Computed values

## ordered Mo0.75W0.25O3 (space group P1)
hybrid DFT (HSE06) results
volume: 13.8 Å³ per atom

## B3Al2N3P2 (space group R3m)
DFT (r2SCAN) results
lowest optical phonon at the zone centre (negative if imaginary): 70.41 cm⁻¹

## Y3InN (space group Pm-3m), biaxially strained by +0.75% in the (001) plane
DFT (r2SCAN) results
volume: 22.5 Å³ per atom

## SrCaMgPBi (space group Cmc2_1)
DFT (r2SCAN) results
remark: doubtful
mean electronic relative permittivity: 8.638
long-wavelength refractive index (mean over directions): 2.939

## ScAl5N6 (space group P3m1)
PET-MAD-S 1.6 (machine-learned potential) results
elastic constant C44: 63.20 GPa
Poisson's ratio (Hill average): 0.290
longitudinal speed of sound in a polycrystal: 9.577 km/s
transverse speed of sound in a polycrystal: 5.208 km/s
elastic Debye temperature: 776.6 K

## MgZnSSe (space group P4/mmm)
revTPSS results
formation energy: -0.95 eV per atom

## CdZn3S3Se (space group R3m)
DFT (LDA) results
bulk modulus: 75 GPa

## Y3GaSe2 (space group Immm)
PET-OMAD-S (machine-learned potential) results
remark: without LO-TO splitting
highest zone-center phonon: 203 cm⁻¹